Formula	Space group	Theory	Volume per atom [Å^3/atom]
SnSi4GeC4	Cm	PET-OMAD-S (machine-learned potential)	13.0
Ni2MnFe	P4/mmm, no. 123	DFT (PBE)	11.8
Cd3SSeTe	P3m1, no. 156	Stillinger-Weber (force field)	28.6
Cu4Ag2GaSn	Amm2	DFT (PBEsol)	14.5